| crystal | system | theory | remark | result |
|---|---|---|---|---|
| the gas-phase ion-pair formation e⁻ + GaH2(SiMe3) → GaH2⁻ + SiMe3⁺ + e⁻ | - | CCSD(T)//ωB97X-D3(BJ) | not checked against measurements | thermochemical threshold at 0 K 8.05 eV |
| a-In-Ga-O (cation ratio In:Ga = 3:1) | O atom (bonded to 3 In; 3.30 Å from the defect) at interstitial H (charge +1; as a hydroxyl; nearest metals Ga at 2.3 Å, In at 2.6 Å, In at 2.8 Å, In at 3.0 Å and In at 3.0 Å) | LAK on r²SCAN geometries | such values missed their lab check; a learned potential made the glass | ¹⁷O quadrupole coupling C_Q (eQV_zz/h) 3.99 MHz |